DFT results

| compound | method | remark | dimer formation energy from two monomers per dimer, negative if bound [eV] |
|---|---|---|---|
| gaseous InI3 | HSE06-D3(BJ)//r2SCAN+rVV10 | only r2SCAN+rVV10 has a lab check's verdict | -1.17 |